Simulation summary

[r²SCAN] amorphous Ga-Zn oxide (Ga:Zn = 1:5), O atom (bonded to 3 Zn; 3.39 Å from the defect) at interstitial H (charge +1; as a hydroxyl; nearest metals Zn at 2.3 Å, Zn at 2.3 Å, Zn at 2.4 Å, Zn at 2.6 Å and Zn at 2.9 Å) (remark: such values missed their lab check; a learned potential made the glass): ¹⁷O quadrupolar coupling constant C_Q = 2.95 MHz, asymmetry parameter η of the electric field gradient tensor = 0.56
[r²SCAN] ZB InP, pair made of Be on the In site and Mg on the In site, charge 0, Cs symmetry, local vibrational mode: the 4th highest of 11 found about its light atoms, mainly a stretch of P-Mg (remark: the defect has a further local mode, which wasn't calculated; further local modes may be missing): harm. freq. = 383 1/cm, harmonic mode frequency ω (defect Mg as ²⁶Mg instead of ²⁴Mg) = 377 1/cm
[r²SCAN molecular dynamics] α-quartz SiO2(0001), bare and closed by Si–O–Si bridges, one impact of a neutral 25 eV Ar atom, normal incidence, impact line 1.66 Å from a top O atom and 1.59 Å from another O atom 0.2 Å below the top, slab at 0 K (remark: one trajectory, not a mean): maximum depth d_max of Ar below the topmost host atom (negative above it) = 4.35 angstrom, distance of closest approach between the projectile and any O atom = 1.90 angstrom, distance of closest approach between the projectile and any Si atom = 2.28 angstrom, energy of the most energetic Si recoil in the target = 1.11 eV, energy of the most energetic O recoil in the target = 3.05 eV
[r²SCAN-D4//ωB97X-D3(BJ)] gaseous ZrBr2, name: zirconium dibromide (remark: not checked against measurements; this method's vertical and adiabatic electronic energies are in an impossible order, so at least one is poor): E(neutral) − E(anion) with both at the neutral equilibrium geometry = 1.30 eV
[HSE06 on r²SCAN geometries] amorphous In-Ga oxide (In:Ga = 2:1), O atom (bonded to 1 In and 2 Ga; to 2 In and 1 Ga without the defect; 2.70 Å from the defect) at interstitial H (charge -1; as a hydroxyl; nearest metals In at 2.6 Å, In at 2.6 Å, Ga at 2.8 Å, Ga at 2.9 Å and In at 2.9 Å) (remark: such values missed their lab check; a learned potential made the glass; it may ionize in a larger cell; metals trap two of the electrons, and in HSE06 such forms are almost never as stable as charge +1; includes a lasting rearrangement of the glass): ¹⁷O quadrupolar coupling constant C_Q = 6.88 MHz
[PBEsol ΔSCF on r²SCAN+rVV10 geometries] clean Pd(111) surface, surface Pd atom (bonded to 9 Pd, and to N of the adsorbate; 0.1 Å above the adsorbate-free surface's top heavy atom; one of 2 alike) beside intact adsorbed SiMe2(NMe2)2, coverage = 0.95/nm2 (remark: its lab check passed, but had no case like this): Pd 3d5/2 core-level binding energy (CLBE, Fermi-level reference, aligned to one measured peak) = 335.10 eV, Pd 3d5/2 binding energy shift relative to the substrate peak = 0.01 eV
[ωB97X-D3(BJ)] bimolecular oxidative-addition reaction between Pt(CH3)2(CO)(g) and CH3CH2I(g) producing Pt(C2H5)(CH3)2I(CO)(g): activation entropy ΔS‡ at 298 K and 1 bar for the singlet pathway from isolated reactants = -183.8 J/(mol K), ZPE correction to the singlet barrier height measured from the isolated reactants = 2.0 kJ/mol
[HSE] ordinary Si–O bond in the vicinity of the interface of amorphous Al2O3 on amorphous SiO2, 0.4 Å into the amorphous Al2O3 from interface 1, total charge 0, reaction: Si-O + H2 → Si-H + H-O (remark: one path at one site in one model; not checked against measurements): E_IS relative to neutral site + H2(g) = 0.14 eV, ΔE_FS vs. neutral site + H2(g) = 0.86 eV
[DD-RSH-CAM] α-As2Te3 [C2/m, No. 12], interstitial Pd: Pd–As nearest-neighbour bond length for charge +1 = 2.47 angstrom, Pd–As nearest-neighbour bond length for charge 0 = 2.46 angstrom
[rev-vdW-DF2] CCCHCHO* → CCCHCO* + H* on Ir(100): d_TS(C-H), breaking bond = 1.30 angstrom, magnitude of the imaginary vibrational wavenumber at the saddle point, slab kept rigid = 107 1/cm, net Bader charge of the adsorbate at the transition state = -0.58 e, zero-point energy correction to the forward activation energy = -0.13 eV
[r²SCAN+rVV10] bare HfO2(-111) in the monoclinic phase, reaction SiCl3* → SiCl2* + Cl* (further dissociation; following Si2Cl6 → SiCl3* + SiCl3*; the grafted Si is bonded to one O of the surface; SiCl3 = trichlorosilyl), 1.31 nm² supercell: ZPE contribution to the activation energy = -0.01 eV, ZPE contribution to the reaction energy ΔE = 0.03 eV
[r²SCAN] Ta5N6 [P63/mcm, No. 193], interstitial Mo diffusion: net Bader charge of the Mo atom in the transition state = 1.37 e, Mo magnetic moment at the saddle point = 1.38 Bohr magnetons, relaxation volume at the saddle point = 12.3 Å^3, shortest Mo–N separation in the transition-state geometry = 1.96 angstrom
[LAK on r²SCAN geometries] amorphous InZnO_x (In/Zn = 1/2), In atom (bonded to 6 O; 2.70 Å from the defect) at interstitial H (charge -1; as a hydroxyl; nearest metals Zn at 2.4 Å, Zn at 2.4 Å, In at 2.6 Å, In at 2.7 Å and Zn at 2.7 Å) (remark: such values missed their lab check, which had only other elements; a learned potential made the glass; it may ionize in a larger cell; metals trap two of the electrons, and in HSE06 such forms are almost never as stable as charge +1; includes a lasting rearrangement of the glass): ¹¹⁵In C_Q = 206 MHz
[PBE0-D3(BJ)/SMD//B3LYP-D4 with 12 explicit outer waters] complex formation equilibrium [Ti(H2O)6]³⁺ + C2H6O7P2²⁻ ⇄ [Ti(C2H6O7P2)(H2O)4]⁺ + 2 H2O in aqueous medium, ligand, in any protonation state: 1-hydroxyethane-1,1-diphosphonate (remark: the same calculation in ωB97M-V/SMD missed its lab check; the method's mean absolute error on like measurements is 3.3 log units): log₁₀ K_bind (25 °C) = 10.2
[rev-vdW-DF2] 4H-SiC(0001), with one OH on each top Si atom, ordered monolayer of the aminosilane C15H33NSi (O-H* + R-SiMe2(NMe2) → O-SiMe2R* + HNMe2, R = undec-10-enyl), 3.05 molecules per nm², 1 per cell (remark: this kind of calculation missed its lab check; on the hexagonally stacked one of this polytype's two terraces; such tilts were far too large; the reference surface relaxed to a lower form): cant angle of the chains from the surface normal = 51 °
[RPBE//rev-vdW-DF2] reaction Ru(C6H6)(chd)* → Ru(chd)* + C6H6* on Ru(10-11), chd: 1,3-cyclohexadiene (remark: the path may rise further; only an estimate, as no saddle converged; further bonds break past the saddle): forward barrier E_a,fwd, referenced to the adsorbed reactant = 1.07 eV, transition-state energy relative to the gas-phase reactant = 0.93 eV
[PBEsol on HSE06 geometries] tetragonal SrTiO3 [I4/mcm], Re on Ti's site, charge +2, spin 1/2, about C1 symmetry, nucleus: O with 1 Re at 1.91 Å, 1 Ti at 2.09 Å and 2 Sr at 2.73 Å, 1.91 Å from the atom with the most spin, mean of 2 alike (remark: some of the distortion may be the host's own): isotropic ¹⁷O hyperfine constant A_iso = -0.15 MHz, anisotropic part b of the ¹⁷O hyperfine interaction (A∥ = a_iso + 2b) = -10.6 MHz, ¹⁷O C_Q = -2.20 MHz, atomic spin population (Voronoi partitioning) = 0.075 electrons
[rev-vdW-DF2] the reaction CH3CHC* → CH2CHC* + H* on Al-terminated Ni2Al3(10-11) (remark: this method missed its lab check): forward barrier E_a,fwd, referenced to the adsorbed reactant = 1.08 eV
[HSE06 on r²SCAN geometries] non-crystalline In–Ga–Zn oxide with [In]:[Ga]:[Zn] = 4:1:1, O atom (bonded to 3 In; 2.99 Å from the defect) at an O vacancy with one H 3.5 Å away (charge -1; as H on metal; the missing O was bonded to 2 In and 1 Ga; the metals nearest to the vacant site are In at 1.7 Å, In at 1.8 Å, In at 2.1 Å, In at 3.0 Å and In at 3.6 Å) (remark: such values missed their lab check; a learned potential made the glass; it may ionize in a larger cell; metals trap two of the electrons, and in HSE06 such forms are almost never as stable as charge +1): ¹⁷O quadrupolar coupling constant C_Q = 5.91 MHz
[r²SCAN+rVV10] amorphous InGaZnO4 with 6.9 OH per nm², band of the umbrella of CH3 bonded to C (one mode per cell) at the reacting site after the step O-H* + ZnEt2 → O-ZnEt* + C2H6, 1.2 nm² cell (remark: such values missed their lab check in r2SCAN+rVV10; one small patch, and a learned potential made the glass; noisy force constants; the product may have lower forms): harm. freq. = 1392 1/cm
[harmonic transition-state theory on r²SCAN+rVV10//rev-vdW-DF2] reaction RhCl(CO)2* → RhCl(CO)* + CO* on Si-terminated MnP-type RhSi(011) (axes b < a < c) precovered with 20.2 Rh per nm², supercell area of 1.58 nm² (remark: the same calculation in rev-vdW-DF2 missed its lab check on clean surfaces' barriers; the surface itself rearranges; an adsorbed state may be short-lived; it may split as it lands; may be too fast, as any rise to the separated fragments isn't counted): log10 of the forward rate constant in s⁻¹ at 200 °C = 10.9, log10 of the forward rate constant in s⁻¹ at 300 °C = 11.2, log10 of the forward rate constant in s⁻¹ at 400 °C = 11.4
[r²SCAN] Cl on O's site in amorphous In-Zn oxide (In:Zn = 5:1), Fermi level at the conduction band minimum, against ½Cl2 and ½O2 (remark: a learned potential made the glass; not checked against measurements; some sites trap no further electrons): SD of E_form over sites (charge state +1) = 0.36 eV
[r²SCAN ΔSCF on r²SCAN+rVV10 geometries] Si(100)-(2×1), with one OH and one H on each dimer, and every OH on the same side of the row, Sn atom (bonded to 4 Cl, and to O of the surface) of intact adsorbed SnCl4, coverage 0.85 per nm² (remark: not checked against measurements; the surface is metastable, as it has a lower form; at best metastable, as a reacted form is lower; less sure, as electrons probably drifted into a level that the hole pulls down): Sn 3d5/2 BE shift from Sn with 4 bonded Cl neighbors in SnCl4 vapor = -2.96 eV, screening term in ΔE_B(Sn 3d5/2) relative to Sn bound to 4 Cl in SnCl4(g) = -2.09 eV
[HSE] sapphire (Al2O3), pair made of Si on the Al site and Zr on the Al site, q = -1, S = 1/2, approximately C1 symmetry (remark: this charge is never the stable one): total spin population on the Al atoms = 0.06 electrons, total spin population on the O atoms = 0.29 electrons, total spin population on the Si atoms = 0.01 electrons, total spin population on the Zr atoms = 0.63 electrons